Simulation summary

PBE+D3(BJ) predicts that a 2D sheet of rhombohedral ordered InTe0.5Se0.5 (R3m) (2 layers) has a directionally averaged hole effective mass (harmonic mean) of 1.561 m₀.

DFT (PBEsol) gives aluminum substituting for tin (next to 6 Se) in a sheet of ordered SnSe1.5S0.5 (1 in 12) (remark: doubtful) a total magnetic moment per cell of 0.965 Bohr magnetons.

DFT (PBEsol) predicts that a sheet of HfSn3Se8 has a CBM depth below vacuum of 5.7 eV.

PBE+D3(BJ) predicts that rock-salt CdO has a bulk modulus of 133 GPa. When it is measured, the bulk modulus is 148 GPa (monteponite, 298 K, isothermal, K' fixed at 4).

SevenNet-l3i5 (machine-learned potential) gives oxygen substituting for fluorine in cubic SrF2 (Fm-3m) (1 in 16) a ΔE_sub of 4.6 eV.

DFT (PBEsol) gives a (100)-oriented surface of orthorhombic Sr2Pt2Cd (Immm) (4.5 Å film) a surface energy γ of 0.8 J m-2.

r2SCAN meta-GGA predicts that a (100)-oriented surface of tetragonal CaNiZnP2 (I-4m2) (7.7 Å film) (remark: doubtful) has a density of electronic states g(E) within roughly 0.2 eV on either side of the Fermi level of 0.519 states/eV per atom.

HSEsol gives a neutral O vacancy (site 2 of 3) in Ba3Zr2O7 (I4/mmm) (24-atom cell) (remark: doubtful) a total magnetic moment per cell of 0.500 Bohr magnetons and a largest atomic spin magnetic moment of 0.036 Bohr magnetons.

DFT (PBEsol) gives orthorhombic Ti3CoPd2Ge3 (Amm2) a formation energy per atom of -0.7 eV atom⁻¹.

DFT (PBEsol) gives a (10-10)-oriented surface of trigonal WTiN2 (P-3m1) (7.3 Å film) an E_vac − EF of 4.4 eV.

DFT (PBEsol) gives a (100)-oriented surface of monoclinic Fe4Co (C2/m) (3.5 Å film) (remark: doubtful) a surface energy γ of 3.5 J m-2.

DFT (PBEsol) gives a (100)-oriented surface of monoclinic Ti3Cr2N5 (C2/m) (4.2 Å film) a density of electronic states g(E) within roughly 0.2 eV on either side of the Fermi level of 0.436 states/eV per atom, a DOS spin polarization near EF of -44.22 % and a largest atomic spin magnetic moment of 1.015 Bohr magnetons.

HSE06@PBE gives a 2D sheet of trigonal MoSeTe (P-3m1) (2 layers) a theoretical E_gap of 1.2 eV.

r2SCAN meta-GGA predicts that a neutral aluminum-site vacancy in orthorhombic In2AlNAs2 (Imm2) (30-atom cell) has a maximum displacement of a host atom from its unrelaxed position of 0.765 Å.

DFT (PBEsol) predicts that the (100) surface of TaW2Si6 (C2/m) (11.9 Å film) has an E_vac − EF of 4.3 eV.

SCAN gives monoclinic Al6P2As3Sb (Cm) (remark: doubtful: it includes the strain energy of another functional's geometry) a formation energy per atom of -0.6 eV atom⁻¹.

DFT (PBEsol) predicts that a (100)-oriented surface of tetragonal Cs2SnBrCl5 (I4mm) (14.8 Å film) has a theoretical direct gap Eg,dir of 2.340 eV.

DFT (PBEsol) predicts that tetragonal Ba3HfPb2O9 (P4/mmm) (remark: doubtful: the average over energy may be far from the value at the Fermi level itself, and can even change the other way) has a density of electronic states g(E) within roughly 0.4 eV on either side of the Fermi level of 0.277 states/eV per atom.

r²SCAN+D3(BJ) predicts that a neutral Mo-on-W antisite (site 2 of 2) in W3MoS8 (P-6m2) (48-atom cell, from the pure elements) has a formation energy E_f of -0.2 eV.

DFT (PBE) predicts that antimony substituting for tin (next to 4 Ge) in trigonal Sn2SiGe3 (P3m1) (1 in 8) has a ΔE_sub of 0.4 eV.

r²SCAN+D3(BJ) predicts that monoclinic Hf2ZrS2Se4 (Cm) has a formation energy per atom of -1.7 eV atom⁻¹.

DFT (PBE) predicts that the (001) surface of GaScO3 (C2/m) (11.7 Å film) has an ionization potential (IP) of 6.6 eV.

PET-MAD-S 1.6 (machine-learned potential) gives a neutral native tellurium interstitial in rhombohedral GeSb2Te4 (R3m) (28-atom cell, from the pure elements) (remark: doubtful: it includes the strain energy of another functional's geometry) a formation energy E_f of 2.1 eV.

PBE0@PBE predicts that a (11-20)-oriented surface of wurtzite CdTe (P6_3mc) (13.8 Å film) has a CBM depth below vacuum of 3.5 eV. When CdTe (F-43m) is measured, the electron affinity is 4.28 eV (p-type).